DFT results

Compound & Symmetry & Case & Theory & Remark & Result \\
\hline
AuAl2 & Fm-3m, no. 225 & free-standing (100) slab, 2.9 nm thick,, 19 atomic layers, Al-terminated on both sides, T = 300 K, transport along [001] & PBEsol + non-self-consistent spin-orbit coupling on rescaled r2SCAN geometries & not checked against measurements & ballistic conductance per unit width at E − E_F = -0.2 eV 22.4 G₀/nm; ballistic conductance per unit width at E − E_F = -0.1 eV 21.9 G₀/nm; ballistic conductance per unit width at E − E_F = +0.1 eV 22.5 G₀/nm; ballistic conductance per unit width at E − E_F = +0.2 eV 21.2 G₀/nm \\
Al3Sc & Pm-3m, no. 221 & free-standing (111) slab, 3.07 nm thick,, slab of 13 atomic layers, ordered F adlayer (3.5 atoms/nm²) on the top surface, 300 K, transport along [10-1] & PBEsol on rescaled r2SCAN geometries & not checked against measurements & ballistic conductance per unit width at E − E_F = -0.2 eV 15.3 G₀/nm; ballistic conductance per unit width at E − E_F = -0.1 eV 14.2 G₀/nm; ballistic conductance per unit width at E − E_F = +0.1 eV 14.7 G₀/nm; ballistic conductance per unit width at E − E_F = +0.2 eV 14.3 G₀/nm \\
W & Im-3m, no. 229 & free-standing (110) slab, 1.12 nm thick,, slab of 5 atomic layers, ordered O adlayer (7 atoms/nm²) on the top surface, 300 K, transport along [001] & DFT (r2SCAN) & not checked against measurements & ballistic conductance per unit width at E − E_F = -0.2 eV 10.7 G₀/nm; ballistic conductance per unit width at E − E_F = -0.1 eV 10.9 G₀/nm; ballistic conductance per unit width at E − E_F = +0.1 eV 11.6 G₀/nm; ballistic conductance per unit width at E − E_F = +0.2 eV 11.5 G₀/nm \\
PdSi & Pnma, no. 62 & free-standing (100) slab, 0.84 nm thick,, atomic layers: 12, termination: Si on Pd (both faces), unrelaxed first interlayer spacing: 0.97 Å, temperature: 300 K, current direction: [010] & RPBE on rescaled r2SCAN geometries & not checked against measurements & ballistic conductance per unit width at E − E_F = -0.2 eV 6.07 G₀/nm; ballistic conductance per unit width at E − E_F = -0.1 eV 5.26 G₀/nm; ballistic conductance per unit width at E − E_F = +0.1 eV 5.18 G₀/nm; ballistic conductance per unit width at E − E_F = +0.2 eV 5.09 G₀/nm \\
Ni & Fm-3m, no. 225 & free-standing (111) slab, 2.2 nm thick,, number of atomic layers: 11, T: 300 K, transport axis: [1-21] & r2SCAN on rescaled PBEsol geometries & not checked against measurements & ballistic conductance normalised to width 40.8 G₀/nm; ballistic conductance normalised to cross-sectional area 1.43 ×10¹⁵ S/m²; ballistic conductance per unit area normalised by its bulk value 0.853; σ/σ_bulk in the constant relaxation time approximation with τ = τ_bulk 0.894; percentage of ballistic conductance carried by majority-spin electrons 36 % \\
TaAs & I4_1md, no. 109 & free-standing (001) slab, 1.17 nm thick,, 8-atomic-layer asymmetric slab, ordered H adsorption on the Ta-terminated top side at 8.4 × 10¹⁴ atoms/cm², 300 K, conduction along the high-conductance in-plane <100> axis & RPBE on rescaled r2SCAN geometries & not checked against measurements & ballistic conductance per unit width at E − E_F = -0.2 eV 7.97 G₀/nm; ballistic conductance per unit width at E − E_F = -0.1 eV 8.10 G₀/nm; ballistic conductance per unit width at E − E_F = +0.1 eV 5.26 G₀/nm; ballistic conductance per unit width at E − E_F = +0.2 eV 4.30 G₀/nm \\
Pd2Al3 & P-3m1, no. 164 & free-standing (11-20) slab, 0.42 nm thick,, number of atomic layers: 2, T: 300 K, transport axis: [1-100] & DFT (r2SCAN) & not checked against measurements & ballistic conductance per unit width at E − E_F = -0.2 eV 5.40 G₀/nm; ballistic conductance per unit width at E − E_F = -0.1 eV 5.69 G₀/nm; ballistic conductance per unit width at E − E_F = +0.1 eV 4.59 G₀/nm; ballistic conductance per unit width at E − E_F = +0.2 eV 3.96 G₀/nm \\
NbP & I4_1md, no. 109 & free-standing (112) slab, 1.09 nm thick,, 10 atomic layers thick, different top and bottom surfaces, ordered adsorption of Cl (3.4 atoms/nm²) on the Nb-terminated top only, conduction along [11-1] at 300 K & RPBE on rescaled r2SCAN geometries & not checked against measurements; functionals differ widely on its moments & ballistic conductance per unit width at E − E_F = -0.2 eV 1.91 G₀/nm; ballistic conductance per unit width at E − E_F = -0.1 eV 2.21 G₀/nm; ballistic conductance per unit width at E − E_F = +0.1 eV 2.31 G₀/nm; ballistic conductance per unit width at E − E_F = +0.2 eV 2.96 G₀/nm \\
W2N & I41/amd & free-standing 0.64 nm thick (100) film, 3 atomic layers, 300 K, current along [010] & RPBE on rescaled r2SCAN geometries & not checked against measurements & ballistic conductance normalised to width 5.71 G₀/nm; ballistic conductance normalised to cross-sectional area 0.681 ×10¹⁵ S/m²; ballistic conductance per unit area normalised by its bulk value 0.771; σ/σ_bulk in the constant relaxation time approximation with τ = τ_bulk 0.670 \\
Al3Zr & I4/mmm, no. 139 & free-standing (110) slab, 0.71 nm thick,, D0₂₃ structure, 5 atomic layers, Al-terminated on both faces, 300 K, current along [1-1-1] & PBEsol + non-self-consistent spin-orbit coupling on rescaled r2SCAN geometries & not checked against measurements & ballistic conductance normalised to width 4.46 G₀/nm; ballistic conductance normalised to cross-sectional area 0.490 ×10¹⁵ S/m²; ballistic conductance per unit area normalised by its bulk value 1.56; σ/σ_bulk in the constant relaxation time approximation with τ = τ_bulk 1.25 \\
TaP & I41md & free-standing 0.57 nm thick (001) film, 4 atomic layers, unlike faces with the top one Ta-terminated, with 9 H atoms/nm² adsorbed in an ordered layer on the top face, 300 K, current along the less conductive in-plane <100> axis & PBEsol + non-self-consistent spin-orbit coupling on rescaled r2SCAN geometries & not checked against measurements; the relaxation wasn't fully converged; functionals differ widely on its moments & ballistic conductance per unit width at E − E_F = -0.2 eV 3.55 G₀/nm; ballistic conductance per unit width at E − E_F = -0.1 eV 2.88 G₀/nm; ballistic conductance per unit width at E − E_F = +0.1 eV 3.43 G₀/nm; ballistic conductance per unit width at E − E_F = +0.2 eV 2.20 G₀/nm \\
Cu2Al3 & P-3m1 & free-standing 0.5 nm thick (0001) film, 5 atomic layers, both faces Al-terminated and cut 0.95 Å above the next Cu layer, 300 K, current along [11-20] & DFT (r2SCAN) & not checked against measurements & ballistic conductance normalised to width 7.39 G₀/nm; ballistic conductance normalised to cross-sectional area 1.15 ×10¹⁵ S/m²; ballistic conductance per unit area normalised by its bulk value 2.10; σ/σ_bulk in the constant relaxation time approximation with τ = τ_bulk 2.08 \\
Ni2Si & Pnma, no. 62 & free-standing (010) slab, 0.92 nm thick,, number of atomic layers: 5, T: 300 K, transport axis: [100] & PBEsol on rescaled r2SCAN geometries & not checked against measurements & ballistic conductance normalised to width 7.18 G₀/nm; ballistic conductance normalised to cross-sectional area 0.602 ×10¹⁵ S/m²; ballistic conductance per unit area normalised by its bulk value 0.879; σ/σ_bulk in the constant relaxation time approximation with τ = τ_bulk 0.610 \\
Ru2Al3 & I4/mmm & free-standing 0.66 nm thick (101) film, 11 atomic layers, both faces Al-terminated and cut 0.58 Å above the next Al layer, 300 K, current along [1-1-1] & RPBE on rescaled r2SCAN geometries & not checked against measurements & ballistic conductance normalised to width 3.22 G₀/nm; ballistic conductance normalised to cross-sectional area 0.372 ×10¹⁵ S/m²; ballistic conductance per unit area normalised by its bulk value 1.16; σ/σ_bulk in the constant relaxation time approximation with τ = τ_bulk 1.02 \\
Al3Ir & P63/mmc & free-standing 0.77 nm thick (0001) film, 6 atomic layers, both faces Al-terminated and cut 1.32 Å above the next Al/Ir layer, 300 K, current along [1-100] & DFT (r2SCAN) & not checked against measurements; magnetic here, unlike the bulk, perhaps spuriously; another spin state competes & ballistic conductance per unit width at E − E_F = -0.2 eV 5.57 G₀/nm; ballistic conductance per unit width at E − E_F = -0.1 eV 5.86 G₀/nm; ballistic conductance per unit width at E − E_F = +0.1 eV 5.22 G₀/nm; ballistic conductance per unit width at E − E_F = +0.2 eV 4.82 G₀/nm \\
TaSi2 & P6222 & free-standing 1.09 nm thick (0001) film, 5 atomic layers, 300 K, current along [10-10] & PBEsol on rescaled r2SCAN geometries & not checked against measurements & ballistic conductance normalised to width 8.32 G₀/nm; ballistic conductance normalised to cross-sectional area 0.591 ×10¹⁵ S/m²; ballistic conductance per unit area normalised by its bulk value 1.65; σ/σ_bulk in the constant relaxation time approximation with τ = τ_bulk 1.28 \\